First-principles data

According to r2SCAN+rVV10, a free-standing (112) film of 8 cation layers cut from tetragonal (P42/nmc) HfO2 (indexed on a 3.6 × 3.6 × 5.2 Å cell, with 1 NH3 taken up on each face per 36 Å² cell) (remark: not checked against measurements; it may have no barrier to the lower form; sensitive to the arrangement of H; only metastable) has an average bond distance in metal layer 1 counting from the face with the higher vacuum energy of 2.088 Å, an average bond distance in metal layer 2 counting from the face with the higher vacuum energy of 2.103 Å, an average bond distance in metal layer 3 counting from the face with the higher vacuum energy of 2.162 Å, an average bond distance in metal layer 4 counting from the face with the higher vacuum energy of 2.116 Å, an average bond distance in metal layer 5 counting from the face with the higher vacuum energy of 2.129 Å and an average bond distance in metal layer 6 counting from the face with the higher vacuum energy of 2.143 Å.